| compound | symmetry | functional | result |
|---|---|---|---|
| V3Fe4 | R-3, #148 | r²SCAN | V 3d partial density of states at the Fermi level per eV per V atom 0.71; Fe 3d partial density of states at the Fermi level per eV per Fe atom 0.43 |
| Ti11Ir4Ga9 | Cmmm, #65 | r²SCAN | Ti 3d partial density of states at the Fermi level per eV per Ti atom 0.59; Ir 5d partial density of states at the Fermi level per eV per Ir atom 0.17; Ga 4s partial density of states at the Fermi level per eV per Ga atom 0.012; Ga 4p partial density of states at the Fermi level per eV per Ga atom 0.13 |
| HoCuSi | P63/mmc, #194 | r²SCAN | Ho 5d partial density of states at the Fermi level per eV per Ho atom 0.69; Cu 3d partial density of states at the Fermi level per eV per Cu atom 0.077; Si 3p partial density of states at the Fermi level per eV per Si atom 0.16 |
| CrTi2Te6 | P-3m1, #164 | r2SCAN+rVV10 | Cr 3d partial density of states at the Fermi level per eV per Cr atom 0.28; Ti 3d partial density of states at the Fermi level per eV per Ti atom 0.79; Te 5s partial density of states at the Fermi level per eV per Te atom 0.007; Te 5p partial density of states at the Fermi level per eV per Te atom 0.28 |
| Ca2Ni3N2 | Cmce, #64 | r²SCAN | Ca 3d partial density of states at the Fermi level per eV per Ca atom 0.15; Ni 3d partial density of states at the Fermi level per eV per Ni atom 0.51; N 2p partial density of states at the Fermi level per eV per N atom 0.28 |
| BaSn3 | P63/mmc | r²SCAN | Ba 5d partial density of states at the Fermi level per eV per Ba atom 0.30; Sn 5s partial density of states at the Fermi level per eV per Sn atom 0.052; Sn 5p partial density of states at the Fermi level per eV per Sn atom 0.36 |
| Ba8PtGa2 | C2/m, #12 | r²SCAN | Ba 5d partial density of states at the Fermi level per eV per Ba atom 0.49; Pt 5d partial density of states at the Fermi level per eV per Pt atom 0.083; Ga 4s partial density of states at the Fermi level per eV per Ga atom 0.011; Ga 4p partial density of states at the Fermi level per eV per Ga atom 0.74 |
| La2VPt3Ge4 | P-4m2 | r²SCAN | La 5d partial density of states at the Fermi level per eV per La atom 0.33; La 4f partial density of states at the Fermi level per eV per La atom 0.050; V 3d partial density of states at the Fermi level per eV per V atom 0.56; Pt 5d partial density of states at the Fermi level per eV per Pt atom 0.14; Ge 4s partial density of states at the Fermi level per eV per Ge atom 0.035; Ge 4p partial density of states at the Fermi level per eV per Ge atom 0.18 |
| NiCu2 | Pnma, #62 | r²SCAN | Ni 3d partial density of states at the Fermi level per eV per Ni atom 0.97; Cu 3d partial density of states at the Fermi level per eV per Cu atom 0.13 |
| Mn2ZnN | R3m, #160 | r²SCAN | Mn 3d partial density of states at the Fermi level per eV per Mn atom 0.38; Zn 3d partial density of states at the Fermi level per eV per Zn atom 0.008; N 2p partial density of states at the Fermi level per eV per N atom 0.10 |
| Nb5B2As | I4/mcm, #140 | r²SCAN | Nb 4d partial density of states at the Fermi level per eV per Nb atom 0.35; B 2p partial density of states at the Fermi level per eV per B atom 0.052; As 4s partial density of states at the Fermi level per eV per As atom 0.006; As 4p partial density of states at the Fermi level per eV per As atom 0.024 |
| Zr5Ni2Pt | I4/mcm, #140 | r²SCAN | Zr 4d partial density of states at the Fermi level per eV per Zr atom 1.23; Ni 3d partial density of states at the Fermi level per eV per Ni atom 0.65; Pt 5d partial density of states at the Fermi level per eV per Pt atom 0.24 |
| MgNiSi3 | Cmmm, #65 | r²SCAN | Ni 3d partial density of states at the Fermi level per eV per Ni atom 0.24; Si 3p partial density of states at the Fermi level per eV per Si atom 0.22 |
| ScPd6Ge | Amm2, #38 | r²SCAN | Sc 3d partial density of states at the Fermi level per eV per Sc atom 0.31; Pd 4d partial density of states at the Fermi level per eV per Pd atom 0.27; Ge 4s partial density of states at the Fermi level per eV per Ge atom 0.12; Ge 4p partial density of states at the Fermi level per eV per Ge atom 0.40 |
| CaNiIn5 | P4/mmm, #123 | r²SCAN | Ca 3d partial density of states at the Fermi level per eV per Ca atom 0.29; Ni 3d partial density of states at the Fermi level per eV per Ni atom 0.43; In 5s partial density of states at the Fermi level per eV per In atom 0.080; In 5p partial density of states at the Fermi level per eV per In atom 0.26 |
| PtCu5Al2 | Pbam, #55 | r²SCAN | Pt 5d partial density of states at the Fermi level per eV per Pt atom 0.30; Cu 3d partial density of states at the Fermi level per eV per Cu atom 0.11; Al 3p partial density of states at the Fermi level per eV per Al atom 0.50 |
| Sr2CuRhO6 | I4/m | r²SCAN | Sr 4d partial density of states at the Fermi level per eV per Sr atom 0.029; Cu 3d partial density of states at the Fermi level per eV per Cu atom 0.34; Rh 4d partial density of states at the Fermi level per eV per Rh atom 0.68; O 2p partial density of states at the Fermi level per eV per O atom 0.14 |
| Mg6AgSn | P-6m2, #187 | r²SCAN | Ag 4d partial density of states at the Fermi level per eV per Ag atom 0.026; Sn 5s partial density of states at the Fermi level per eV per Sn atom 0.039; Sn 5p partial density of states at the Fermi level per eV per Sn atom 0.52 |
| Sc2Pd8Si | Immm, #71 | r²SCAN | Sc 3d partial density of states at the Fermi level per eV per Sc atom 0.36; Pd 4d partial density of states at the Fermi level per eV per Pd atom 0.11; Si 3p partial density of states at the Fermi level per eV per Si atom 0.39 |
| LaMgAl | P-62m, #189 | r²SCAN | La 5d partial density of states at the Fermi level per eV per La atom 0.39; La 4f partial density of states at the Fermi level per eV per La atom 0.037; Al 3p partial density of states at the Fermi level per eV per Al atom 0.21 |
| LiRhPdIn | F-43m, #216 | r²SCAN | Rh 4d partial density of states at the Fermi level per eV per Rh atom 0.47; Pd 4d partial density of states at the Fermi level per eV per Pd atom 0.14; In 5s partial density of states at the Fermi level per eV per In atom 0.055; In 5p partial density of states at the Fermi level per eV per In atom 0.25 |
| AgCu2GaTe4 | I-42m, #121 | r2SCAN+rVV10 | Ag 4d partial density of states at the Fermi level per eV per Ag atom 0.25; Cu 3d partial density of states at the Fermi level per eV per Cu atom 0.45; Ga 4s partial density of states at the Fermi level per eV per Ga atom 0.016; Ga 4p partial density of states at the Fermi level per eV per Ga atom 0.089; Te 5s partial density of states at the Fermi level per eV per Te atom 0.012; Te 5p partial density of states at the Fermi level per eV per Te atom 0.85 |
| PdCu2Zn6 | P-62m, #189 | r²SCAN | Pd 4d partial density of states at the Fermi level per eV per Pd atom 0.26; Cu 3d partial density of states at the Fermi level per eV per Cu atom 0.084; Zn 3d partial density of states at the Fermi level per eV per Zn atom 0.007 |
| TiNiCu | I4mm, #107 | r²SCAN | Ti 3d partial density of states at the Fermi level per eV per Ti atom 0.62; Ni 3d partial density of states at the Fermi level per eV per Ni atom 0.30; Cu 3d partial density of states at the Fermi level per eV per Cu atom 0.043 |
| Pt13In9 | C2/m, #12 | r²SCAN | Pt 5d partial density of states at the Fermi level per eV per Pt atom 0.27; In 5s partial density of states at the Fermi level per eV per In atom 0.052; In 5p partial density of states at the Fermi level per eV per In atom 0.27 |
| YHf3Fe8 | R3m, #160 | r²SCAN | Y 4d partial density of states at the Fermi level per eV per Y atom 0.35; Hf 5d partial density of states at the Fermi level per eV per Hf atom 0.48; Fe 3d partial density of states at the Fermi level per eV per Fe atom 0.38 |
| Sc2Al3Si2 | C2/m, #12 | r²SCAN | Sc 3d partial density of states at the Fermi level per eV per Sc atom 0.50; Al 3p partial density of states at the Fermi level per eV per Al atom 0.15; Si 3p partial density of states at the Fermi level per eV per Si atom 0.14 |
| ScMn6Fe6 | Immm, #71 | r²SCAN | Sc 3d partial density of states at the Fermi level per eV per Sc atom 0.66; Mn 3d partial density of states at the Fermi level per eV per Mn atom 0.44; Fe 3d partial density of states at the Fermi level per eV per Fe atom 0.60 |
| Cr5SnS8 | Cm, #8 | r²SCAN | Cr 3d partial density of states at the Fermi level per eV per Cr atom 0.27; Sn 5s partial density of states at the Fermi level per eV per Sn atom 0.023; Sn 5p partial density of states at the Fermi level per eV per Sn atom 0.41; S 3p partial density of states at the Fermi level per eV per S atom 0.065 |
| ScMoCr4 | F-43m | r²SCAN | Sc 3d partial density of states at the Fermi level per eV per Sc atom 0.26; Mo 4d partial density of states at the Fermi level per eV per Mo atom 0.39; Cr 3d partial density of states at the Fermi level per eV per Cr atom 0.62 |
| Sr2Mg3In2 | C2/m, #12 | r²SCAN | Sr 4d partial density of states at the Fermi level per eV per Sr atom 0.68; In 5s partial density of states at the Fermi level per eV per In atom 0.045; In 5p partial density of states at the Fermi level per eV per In atom 0.62 |
| Ca2Pt4InGe3 | P-4m2, #115 | r²SCAN | Ca 3d partial density of states at the Fermi level per eV per Ca atom 0.34; Pt 5d partial density of states at the Fermi level per eV per Pt atom 0.35; In 5s partial density of states at the Fermi level per eV per In atom 0.049; In 5p partial density of states at the Fermi level per eV per In atom 0.38; Ge 4s partial density of states at the Fermi level per eV per Ge atom 0.038; Ge 4p partial density of states at the Fermi level per eV per Ge atom 0.44 |